An O atom (bonded to 3 In at 2.05 to 2.09 Å) in glassy InGaZnO4 (quenched sample no. 2, free of defects) was studied in LAK on r2SCAN geometries (remark: such values missed their lab check; a learned potential made the glass), where its C_Q(¹⁷O) equals 4.49 MHz.